We ran r2SCAN on ordered Al2.5Ga0.5N2P [P31m, trigonal] and found that its highest Γ-point phonon frequency of the simulation cell is 741.9 cm⁻¹.

When Pb4TeS3 [Pm-3m] is calculated with r2SCAN, the highest Γ-point phonon frequency of the simulation cell is 111.9 cm⁻¹.

We ran LDA on ordered Sb2Se1.5Te0.5S [Pm, monoclinic] and found that its highest Γ-point phonon frequency of the simulation cell is 238.6 cm⁻¹ and its mixing energy relative to Sb4Se3Te3 and Sb4Se3S3 in the P2/m structure is -6.354 meV atom⁻¹.

We ran PBEsol on TiSi3O8 [Immm, orthorhombic] and found that its highest Γ-point phonon frequency of the simulation cell is 913.8 cm⁻¹ and its mixing energy relative to TiO2 and SiO2 in the P42/mnm structure is 67.36 meV atom⁻¹.

When CsRbSnBr4Cl2 [I-4m2] is calculated with SevenNet-0 (machine-learned potential), the highest Γ-point phonon frequency of the simulation cell is 266.2 cm⁻¹ and the mixing energy relative to CsRbSnBr6 and CsRbSnCl6 in the F-43m structure is 1.616 meV atom⁻¹.

We ran Stillinger-Weber (force field) on zinc-blende CdSe [F-43m] and found that its highest Γ-point phonon frequency of the simulation cell is 259.7 cm⁻¹.

When AlB3N4 [P-43m, cubic] is calculated with rev-vdW-DF2, the highest Γ-point phonon frequency of the simulation cell is 1011 cm⁻¹ and the mixing energy relative to BN and AlN in the F-43m structure is 294.0 meV atom⁻¹.

When ordered Al0.5Ga0.5P [P-4m2, tetragonal] is calculated with PBEsol+D3(BJ), the highest Γ-point phonon frequency of the simulation cell is 450.2 cm⁻¹ and the mixing energy relative to GaP and AlP in the F-43m structure is 4.392 meV atom⁻¹.

When Ca3Ag3AsP2 [P-62m, hexagonal] is calculated with r2SCAN, the highest Γ-point phonon frequency of the simulation cell is 267.6 cm⁻¹ and the mixing energy relative to CaAgP and CaAgAs in the P-62m structure is -0.584 meV atom⁻¹.

When ordered Sn0.5Si0.5O2 [Immm, orthorhombic] is calculated with rigid-ion Morse (force field), the highest Γ-point phonon frequency of the simulation cell is 984.3 cm⁻¹.

When In4P3N [P-43m, cubic] is calculated with MACE-MPA-0 (machine-learned potential), the highest Γ-point phonon frequency of the simulation cell is 385.0 cm⁻¹ and the mixing energy relative to InP and InN in the F-43m structure is 87.85 meV atom⁻¹.

When ordered AgAsS1.5Te0.5Se [Cm, monoclinic] is calculated with PET-OMat-S (machine-learned potential), the highest Γ-point phonon frequency of the simulation cell is 350.8 cm⁻¹.

When Na2CdSiO4 [Pmm2, orthorhombic] is calculated with PBEsol, the highest Γ-point phonon frequency of the simulation cell is 710.6 cm⁻¹.

We ran r2SCAN on zinc-blende AlAs [F-43m, cubic] and found that its highest Γ-point phonon frequency of the simulation cell is 393.9 cm⁻¹.

When ordered Li2ZnSi0.5Ge0.5O4 [Pm, monoclinic] is calculated with SevenNet-0 (machine-learned potential), the highest Γ-point phonon frequency of the simulation cell is 852.6 cm⁻¹.

When Al5InN6 [P31m, trigonal] is calculated with PBEsol, the highest Γ-point phonon frequency of the simulation cell is 751.2 cm⁻¹ and the mixing energy relative to AlN and InN in the P63mc structure is 19.11 meV atom⁻¹.